First-principles data

α-cristobalite SiO2(101) with 4.9 single silanols per nm², reaction O-WCl4* + H2S → O-WCl3(SH)* + HCl (co-reactant's ligand exchange; following O-H* + WCl5 → O-WCl4* + HCl; the grafted W is bonded to one O and one OH of the surface), 1.63 nm² cell; r²SCAN+rVV10 (remark: not checked against measurements); precursor-state adsorption energy before reaction (negative = bound): -0.87 eV; E_rxn (separated products vs. separated reactants): 0.07 eV; overall reaction energy at the best site found, separated reactants to separated products: -0.07 eV; energy of reaction from isolated reactants to adsorbed products, before any product desorbs: -0.13 eV; energy required to desorb the gaseous product: 0.20 eV